DFT results

DFT (r2SCAN) predicts that Ag4Mg4Ba (I4/m) has a states at the Fermi level of 0.43 per eV per atom.
r2SCAN+U predicts that Mn4MgSi8O22 (P-1) has an electron density of states mass of 17 m_e, an effective density of conduction states at 300 K of 1.7e+21 per cm³, a distance to the next conduction band of its spin of 0.09 eV, a hole density of states mass of 15 m_e, an effective density of valence states at 300 K of 1.5e+21 per cm³ and a distance to the next valence band of its spin of 0.23 eV.
r2SCAN+rVV10 predicts that C26H16F8P2 (P-1) has a nearest neighbours (C–H) of 1.08 Å, a nearest neighbours (C–F) of 1.35 Å, a nearest neighbours (C–C) of 1.38 Å and a nearest neighbours (C–P) of 1.83 Å.
DFT (r2SCAN) gives In2Mg (C2/m) a mean Bader charge (Mg) of 1.38 e and a mean Bader charge (In) of -0.69 e.
DFT (r2SCAN) predicts that NiLa2 (Cmcm) has a mean Bader charge (La) of 0.80 e and a mean Bader charge (Ni) of -1.61 e.
DFT (r2SCAN) predicts that Bi2V3S6 (P63/mcm) has a nearest neighbours (V–S) of 2.35 Å and a nearest neighbours (Bi–S) of 2.82 Å.
DFT (r2SCAN) predicts that Ru-99 Moessbauer spectrometry of RuThH3 (Cmcm) has an isomer shift against Ru metal (Ru) of -0.19 mm/s, a quadrupole coupling (Ru) of 0.46 mm/s, a field gradient Vzz (Ru) of 6.00 ×10²¹ V/m² and a field gradient's asymmetry (Ru) of 0.25.
r2SCAN+rVV10 gives Ag2NiSr8 (C2/m) a formation energy of -0.02 eV per atom.
r2SCAN+U predicts that Fe2Te3O9 (Pnma) has a mean Bader charge (Fe) of 1.96 e, a mean Bader charge (Te) of 2.42 e and a mean Bader charge (O) of -1.24 e.
r2SCAN+rVV10 shifted to the HSE06 gap gives CsCmS2 (R-3m) a refractive index at long wavelengths of 2.24, an electronic permittivity of 5.01, a refractive index at 589 nm of 2.36, a birefringence at long wavelengths of 0.103, a birefringence at 589 nm of 0.143 and a Abbe number of 12.
DFT (r2SCAN) gives AlAg3Ba2Ge4 (P-4m2) an interband ε2 (3 eV) of 14 and an interband ε2 (5 eV) of 6.3.
r2SCAN+rVV10 gives PuSbTe (P4/nmm) a mean Bader charge (Pu) of 1.48 e, a mean Bader charge (Sb) of -0.45 e and a mean Bader charge (Te) of -1.03 e.